DFT results

## BaMg2(PO4)2 in P-3, #147
r2SCAN results
electron effective mass: 0.54 m₀

## Nb3W(PO4)6 in R3, #146
r2SCAN+U results
electron effective mass: 6.30 m₀